DFT results

According to PBEsol, the (110) facet of MoAs (molybdenum monoarsenide) [I41md] (8.2 Å film) has a surface energy of 1.78 J m⁻².
According to r2SCAN+D3(BJ), a 2D slab of MoSeTe [Pnma] (3 layers) has an energy of cleavage of 0.43 J m⁻².
According to r²SCAN, a neutral missing nitrogen atom (V_N) in willemite-II silicon nitride [I-43d] (28-atom cell) has a total spin magnetic moment of the cell of 1 μ_B and a largest local magnetic moment (spin contribution) of 0.105 μ_B.
At the LDA level, the (010) facet of orthorhombic dimolybdenum carbide (12.0 Å film) shows a density of states within about 0.2 eV of the Fermi energy of 0.623 states/eV per atom.